Calculated properties

Co5Pd [P4/mmm] / r2SCAN / average DOS within approximately ±0.4 eV of the Fermi level: 0.805 states/eV per atom / spin polarization P close to the Fermi level: -65.84 % / maximum site-projected spin moment: 1.986 Bohr magnetons
In2NZr6 [Fm-3m], N-site P, 1 out of 4 / HSE12s / average DOS within approximately ±0.4 eV of the Fermi level: 0.762 states/eV per atom
CoGaSc2, slab model of the (110) surface, thickness ≈ 9 Å, Al substituted for the outermost Ga / HSEsol / computed VBM–CBM gap: 0.00 eV
Ag4LaZn8 [C2/m], neutral C interstitial, 26-atom host supercell / vdW-DF / average DOS within approximately ±0.4 eV of the Fermi level: 0.402 states/eV per atom
Ca3Pt4Zn7 [P-1], Ca-site Ta (18-fold site), 1 out of 6 / mBEEF (remark: doubtful: it includes the strain energy of another functional's geometry) / ΔE_sub: 2.47 eV
α-tungsten trioxide [P4/ncc] / CAM-B3LYP / computed widest band gap in the vicinity of the Fermi level: 5.020 eV / computed E_LUMO − E_HOMO: 5.020 eV; vs lab value: WO3 (phase not stated): band gap 2.7 eV (indirect, approximate)
NiO2Sb [C2221], (010) face, film thickness 8.4 Å / r2SCAN / average DOS within approximately ±0.2 eV of the Fermi level: 0.205 states/eV per atom / spin polarization P close to the Fermi level: -14.77 % / maximum site-projected spin moment: 1.071 Bohr magnetons
Ti2GaN [R3m], (11-20) surface, 8.9 Å film / BEEF-vdW / computed VBM–CBM gap: 0.00 eV
Al6CrHf [P4/mmm] / PBEsol / average DOS within approximately ±0.4 eV of the Fermi level: 0.423 states/eV per atom / spin polarization P close to the Fermi level: 4.66 % / maximum site-projected spin moment: 1.921 Bohr magnetons
AuMg3Pd2Sc3 [P-62m], (10-10) face, film thickness 6.2 Å / HSE12 / computed VBM–CBM gap: 0.00 eV
BaRuIrGe2 [I-4m2] / r2SCAN / formation enthalpy: -0.63 eV per atom
CoSiSr [P4/nmm] / PBEsol / lowest ω_opt(Γ) (< 0 if imaginary): 95.35 cm-1
Al2Rh3W [P4/mmm] / PET-OMat-S (machine-learned potential) / formation enthalpy: -0.75 eV per atom
ordered Mg0.2Cd0.8Se0.4Te0.6 [R3m], (11-20) face, film thickness 6.7 Å / LDA / computed lowest direct bandgap: 1.694 eV
L12 MnNi3, Ni-site Ga, 1 out of 24 / r²SCAN+rVV10 / ΔE_sub: -0.67 eV
CrPt6Y [P4/mmm], neutral Pt vacancy (next to 4 Cr and 8 Pt), 32-atom host supercell / r2SCAN / average outward displacement of the defect's nearest neighbors: -0.064 angstrom / largest atomic shift in the host crystal: 0.080 angstrom
Sr3Al2Sn4 [C2/m], (010) surface, 6.8 Å film / r2SCAN / mean distance to the closest neighbouring atom: 2.943 angstrom / separation of the film's two opposite outermost atomic planes: 5.579 angstrom / minimum nearest-neighbour distance: 2.686 angstrom
ordered Sn0.5Ge0.5SSe [Cm], two-dimensional structure, 1-layer / LDA / hole effective mass mh* harmonically averaged over directions: 0.439 m₀
Br6HfLi2 [P-31m], two-dimensional structure, 1-layer / r²SCAN+rVV10 (remark: doubtful: it includes the strain energy of another functional's geometry) / formation enthalpy: -1.84 eV per atom
Ga2La5Ru3 [I213], Ga-site Al, 1 out of 8 / r²SCAN+SOC (remark: doubtful: it includes the strain energy of another functional's geometry) / ΔE_sub: 0.23 eV
NSc6Sn2 [Fm-3m], neutral Sc self-interstitial, 36-atom host supercell / r2SCAN / average DOS within approximately ±0.4 eV of the Fermi level: 0.961 states/eV per atom
Ag6Al, slab model of the (101) surface, parent-cubic {771} orientation, thickness of about 9 Å, with replacement of the outermost silver by copper / HISS / WF: 4.12 eV
CuHf2InO6 [R3], neutral Hf vacancy (site 1 of 2), 40-atom host supercell / r²SCAN+rVV10 / net spin magnetisation per cell: 4 Bohr magnetons / maximum site-projected spin moment: 0.854 Bohr magnetons
MnTa3 [Pm-3n] / r2SCAN / average DOS within approximately ±0.4 eV of the Fermi level: 1.001 states/eV per atom
UHg2 [P6/mmm], (11-20) surface, 12.7 Å film / TASK / computed VBM–CBM gap: 0.00 eV
Si4Sr5 [C2/m], (010) face, film thickness 7.2 Å / HSE06 / average DOS within approximately ±0.2 eV of the Fermi level: 0.441 states/eV per atom
nickel sulfate [Cmcm], neutral S vacancy, 48-atom host supercell / r2SCAN (remark: not the ground state; doubtful) / net spin magnetisation per cell: 16 Bohr magnetons
ordered Sn0.25Ge0.75Se0.875Te0.125 [Pm], neutral Te self-interstitial, 32-atom host supercell / HSE12s / computed widest band gap in the vicinity of the Fermi level: 0.828 eV / computed E_LUMO − E_HOMO: 0.828 eV
ordered In0.625Ga0.375Te0.5Se0.5 [P3m1], Se-site As (site 2 of 4), 1 out of 12 / r²SCAN+D3(BJ) (remark: doubtful: the moment doesn't fit the electron count, so bands are partly filled on this k-mesh) / computed E_LUMO − E_HOMO: 0.000 eV
3R graphite (carbon), Cl at a substitutional site, 6.25% Cl substitution / SCAN+rVV10 / computed E_LUMO − E_HOMO: 0.000 eV
Ba2O6PdZr [Fm-3m], Zr-site Ta, 1 out of 4 / HSE06 / computed widest band gap in the vicinity of the Fermi level: 1.689 eV / computed E_LUMO − E_HOMO: 0.000 eV
La2PTe [R3m], neutral P vacancy, 28-atom host supercell / r2SCAN / average DOS within approximately ±0.4 eV of the Fermi level: 0.556 states/eV per atom